Calculated properties

crystal, symmetry, theory, remark, LiSn2Cl5–LiPb2Cl5 mixing energy (P1 endmembers as reference) [meV/atom]
Li2Sn3PbCl10, P1, DFT-HSE06, doubtful: it includes the strain energy of another functional's geometry, -0.235